DFT results

| compound | symmetry | system | theory | remark | result |
|---|---|---|---|---|---|
| amorphous SiO₂ surface with OH at an areal density of 4.1 nm⁻² | - | F atom (in F2Si; bonded to Si; one of 2 alike) of reacted SiF2 (inserted into a surface Si-O bond), θ = 0.69 nm⁻² | HSE06 ΔSCF on r²SCAN+rVV10 geometries | its lab check passed, but had no case like this; one small patch, and a learned potential made the glass; the surface is metastable, as it has a lower form; other products may be lower | F 1s core-level binding energy (CLBE, from the surface's pre-adsorption vacuum level, aligned to one measured peak) 692.31 eV |
| reaction SiCl₃CH₃* → CH₃* + SiCl₃* on Si-terminated IrSi(011) (axes b < a < c) | - | - | r²SCAN+rVV10//rev-vdW-DF2 | not checked against measurements | ΔE_rxn (species adsorbed separately) -1.53 eV |
| Ti vacancy in a stack of amorphous HfO2 and amorphous SiO2 between TiN(001) electrodes with 1.7 more O per nm² | - | in the electrode's outer plane at interface 1 (with the amorphous HfO2), at a site bonded to 5 N + 1 O, 8.6×10¹³ per cm² | LAK | one site in one model; not checked against measurements | formation energy at the electrode's Fermi level (against hcp Ti) 3.22 eV |
| Si(100)-(2×1), with one H on each dimer atom | - | reaction Si-H* + HfCpCl3 → Si-Cl* + HfH(C5H5)Cl2 (HfCpCl3 = trichloro(cyclopentadienyl)hafnium), 1.18 nm² cell, gas at 10 Pa | transition-state theory on HSE06-D3(BJ)//r²SCAN+rVV10 | not checked against measurements | log10(k_des/s⁻¹) of the gaseous product at 250 °C 11.4 |
| 180° domain wall on (010) in polar orthorhombic (Pca21) Hf₀.₈₂₁Ce₀.₁₇₉O₂ | - | tetragonal distortion pattern reversed across the wall, polar layers aligned, Pbca-like at the wall, single random configuration of 168 sites | r²SCAN on r²SCAN+rVV10 geometries | not checked against measurements | domain-wall energy -21 mJ/m²; mean barrier for the wall to move one step, held flat (with oxygen crossing the cation plane) 332 mJ/m² |
| Ni | Fm-3m | C trapped at a vacancy, ferromagnetic, C next to 6 Ni | RPBE | rough, from a coarse k-mesh | V_rel 3.5 Å³ |
| Si₃H₈* + F* -> SiH₃SiH₂SiH₂* + HF* step on the Si-terminated Mo₃Si(110) slab | - | - | rev-vdW-DF2 | not checked against measurements; an adsorbate has partly split | ΔE_rxn (species adsorbed separately) 0.98 eV |
| gas-phase DEA reaction e⁻ + SnH → Sn⁻ + H | - | - | B2GP-PLYP-D3(BJ)//ωB97X-D3(BJ) | not checked against measurements | thermochemical reaction threshold ΔE(0 K) 1.33 eV |
| unsupported 2-cation-layer (010) slab cleaved from ferroelectric o-ZrO₂ (Pca21) | - | polar axis along c, clean surfaces | r²SCAN+rVV10 | not checked against measurements; the film left that phase as it relaxed, and what it became depends on the search | slab energy in excess of the bulk crystal divided by the total area of both surfaces 1.556 J/m2; total energy relative to the bulk m-phase (P21/c) 1336.5 meV per cation; vacuum-level difference ΔE_vac between the two sides (absolute value) 0.00 eV |
| decomposition of surface-bound Rh(CF₃C(O)CC(CF₃)O) to adsorbed Rh and adsorbed CF₃C(O)CC(CF₃)O on rhodium (211) | - | - | r²SCAN+rVV10//rev-vdW-DF2 | this method puts whole depositions too far uphill; the slab's lower magnetic state isn't used | ΔE_rxn (species adsorbed separately) 0.06 eV |
| gas-phase dissociation TeCl(NMe2)⁺ → Te(NMe2) + Cl⁺ | - | - | ωB97M-V//ωB97X-D3(BJ) | not checked against measurements | dissociation energy at 0 K 7.85 eV |
| Mg1 O1 | Fm3̄m, No. 225 | Pd-on-Mg substitution | DD-RSH-CAM | - | shortest Pd–O separation, defect charge +2 1.99 Å; displacement of Pd from the lattice site in charge state +2 0.00 Å; shortest Pd–O separation, defect charge +1 2.03 Å; displacement of Pd from the lattice site in charge state +1 0.00 Å; shortest Pd–O separation, defect charge 0 2.19 Å; displacement of Pd from the lattice site in charge state 0 0.00 Å |
| hydroxylated anatase TiO₂(001) (4.7 terminal OH nm⁻²) | - | reaction O-H* + (O)2TiCl2* → (O)3TiCl* + HCl (later ligand exchange; following O-H* + TiCl4 → O-TiCl3* + HCl and then O-H* + O-TiCl3* → (O)2TiCl2* + HCl; the grafted Ti is bonded to two O of the surface), 1.28 nm² simulation cell | rev-vdW-DF2//r²SCAN+rVV10 | not checked against measurements; may be largely strain | ΔE_rxn (separated products) 1.01 eV; reaction energy to the adsorbed products, before desorption 0.77 eV; desorption energy of the gaseous product 0.25 eV |
| Al3 Ti1 | I4/mmm, No. 139 | substrate-free layer, 0.23 nm thick, parallel to the (112) plane, D022 structure, 1 atomic layer, 300 K, current along [11-1] | DFT (r2SCAN) | not checked against measurements; magnetic here, unlike the bulk, perhaps spuriously | ballistic conductance per width G/W at -0.2 eV relative to the Fermi level 2.56 G₀/nm; ballistic conductance per width G/W at -0.1 eV relative to the Fermi level 2.66 G₀/nm; ballistic conductance per width G/W at +0.1 eV relative to the Fermi level 2.67 G₀/nm; ballistic conductance per width G/W at +0.2 eV relative to the Fermi level 2.43 G₀/nm |
| Si dangling bond back-bonded to three C atoms near the Al₂O₃/4H-SiC(0001) interface | - | 0.9 Å inside 4H-SiC from interface 1, Al₂O₃/4H-SiC on the (0001) Si face | DFT (r2SCAN) | one site in one model; the same calculation in HSE06 failed its lab check | disproportionation energy U_eff for 2 D^q → D^(q+1) + D^(q−1), q = 0 1.01 eV |
| bare (001) surface of monoclinic HfO₂ | - | etch step CF3I(g) → CF3 (on 1 O) + I (on 2 Hf) (CF3I breaking its C-I bond), in-plane supercell area: 1.06 nm2 | r²SCAN+rVV10 | the surface is metastable, as it has a lower form | I-C separation at the saddle point (bond broken in the reaction) 2.57 Å; lower bound on the imaginary frequency of the transition state 252 cm⁻¹ |